PBE+D3(BJ) run on AsSc3SeTe5 (Cm) finished: formation energy per atom = -0.9 eV per atom
r2SCAN run on MgCd4ZnTe6 (Cm), +0.5% (001) biaxial strain finished: lattice parameter a = 15.24 Å, cell length b = 4.599 Å, unit cell dimension c = 12.87 Å, calculated density = 5.315 g cm⁻³, average nearest-neighbor distance ⟨dNN⟩ = 2.772 Å, shortest Zn–neighbor distance in the first coordination shell = 2.664 Å
RPBE run on t-ZrO2 (remark: doubtful: it includes the strain energy of another functional's geometry) finished: relative energy E_rel (reference: Pbcn structure) = 29.32 meV/atom
GFN1-xTB (tight binding) run on HfTi3N4 (C2/m), +3% (001) biaxial strain finished: elastic strain energy = 20.23 meV/atom, direction-averaged in-plane stress σip (positive for tension) = 10.40 GPa
r2SCAN run on monoclinic WP2, +4.5% [010]/[001] shear strain finished: average nearest-neighbor distance ⟨dNN⟩ = 2.382 Å, shortest P–neighbor distance in the first coordination shell = 2.189 Å, d_max from P to its first coordination shell = 2.786 Å
PBEsol run on Ac2ZnSn (Fm-3m) (remark: without LO-TO splitting) finished: top zone-centre optical mode = 114 cm-1
PBEsol run on Hf2ZrTiSi4 (Pm) finished: D(E) averaged from about 0.2 eV below to about 0.2 eV above EF = 0.267 states/eV per atom
PBE run on V2TaNbO8 (C222), -3% biaxial strain in the (001) plane finished: largest on-site spin moment = 1.730 μ_B, elastic strain energy = 13.54 meV/atom, direction-averaged in-plane stress σip (positive for tension) = -5.380 GPa
LAK run on InGaP2 (P4/mmm) (remark: doubtful) finished: Fermi-surface average of vF = 9.947 10⁵ m/s
GFN1-xTB (tight binding) run on SnGe3 (P-3m1), -0.8% biaxial strain in the (0001) plane (remark: without LO-TO splitting) finished: top zone-centre optical mode = 247 cm-1
PBE run on PdNi3GeSi3 (Pm) finished: D(E) averaged from about 0.2 eV below to about 0.2 eV above EF = 0.302 states/eV per atom
PBEsol run on Mg2ZnO3 (P-3m1), +2% (0001) biaxial strain finished: lattice parameter a = 3.547 Å, unit cell dimension c = 12.57 Å, calculated density = 3.929 g cm⁻³, average nearest-neighbor distance ⟨dNN⟩ = 2.048 Å, shortest O–neighbor distance in the first coordination shell = 2.048 Å, d_max from O to its first coordination shell = 2.124 Å
PBEsol run on pentlandite Co9S8, (001) biaxial strain, ε∥ = +2%, ε⊥ = 0 finished: D(E) averaged from about 0.4 eV below to about 0.4 eV above EF = 0.447 states/eV per atom, elastic strain energy = 10.71 meV/atom, direction-averaged in-plane stress σip (positive for tension) = 6.365 GPa
PBE+rVV10L run on ZrPtS4 (P2/m) finished: calculated minimum vertical band gap = 0.795 eV
MACE-MPA-0 (machine-learned potential) run on SnPb7 (Pmm2) finished: mean atomic volume = 42 Å³/atom
LDA run on TiMoCSi (R3m) (remark: doubtful: it includes the strain energy of another functional's geometry) finished: formation energy per atom = -0.5 eV per atom
SevenNet-0 (machine-learned potential) run on HfMnCo (Imma) (remark: not the ground state; without LO-TO splitting) finished: top zone-centre optical mode = 238 cm-1
PBEsol run on Pt3Zn3As2 (Pmm2) finished: formation energy per atom = -0.2 eV per atom
SevenNet-l3i5 (machine-learned potential) run on BiSbTe3 (Cc) finished: lowest ω_opt(Γ) (< 0 if imaginary) = 27.27 cm-1
rev-vdW-DF2 run on GeF2 (Fm-3m) finished: relative energy E_rel (reference: Pnma structure) = 140.8 meV/atom
GFN1-xTB (tight binding) run on Ga4PN3 (P-43m) finished: compression modulus = 85 GPa
r2SCAN run on AuCuSn8 (C222), under uniaxial strain of +2% in the [100] direction (remark: doubtful) finished: D(E) averaged from about 0.2 eV below to about 0.2 eV above EF = 0.432 states/eV per atom
BLYP+SOC run on GeSSe, atomically thin sheet (remark: doubtful) finished: work function Φ = 5.2 eV
LDA run on Ag3Cu3Sn2 (Pm), +1.6% (001) biaxial strain finished: D(E) averaged from about 0.2 eV below to about 0.2 eV above EF = 0.248 states/eV per atom
PBE run on Bi2Sb4Te9, atomically thin sheet, +2% in-plane biaxial strain finished: average nearest-neighbor distance ⟨dNN⟩ = 3.072 Å, vertical height h between the lowest and highest atoms = 7.382 Å, shortest Bi–neighbor distance in the first coordination shell = 3.108 Å, d_max from Bi to its first coordination shell = 3.275 Å
r2SCAN run on VWS2Se2, atomically thin sheet, lattice fixed to that of NbWS2Se2 (remark: doubtful: the average over energy may be far from the value at the Fermi level itself, and can even change the other way) finished: D(E) averaged from about 0.2 eV below to about 0.2 eV above EF = 0.425 states/eV per atom
PBE run on CdHgZn2S4 (P3m1), at a pressure of 4 GPa finished: lowest ω_opt(Γ) (< 0 if imaginary) = 20.85 cm-1
PBE run on TiCuAl2 (Imm2), under uniaxial strain of +3% in the [010] direction finished: d_max from Cu to its first coordination shell = 2.980 Å
PBEsol run on Y3Sc4GaN8 (Pmmm) finished: modulus of rigidity (Hill average) = 126.6 GPa, Young's modulus (Voigt–Reuss–Hill average) = 311.0 GPa
PBE run on Si6C (R3m) finished: D(E) averaged from about 0.4 eV below to about 0.4 eV above EF = 0.089 states/eV per atom
PBE+U run on CdCrNiO4 (Cmcm) finished: largest on-site spin moment = 2.000 μ_B
PBEsol run on LaCuOS (P4/nmm), under uniaxial strain of +3% in the [110] direction finished: lowest ω_opt(Γ) (< 0 if imaginary) = 61.98 cm-1, mean clamped-ion dielectric constant = 7.612, mean long-wavelength refractive index = 2.759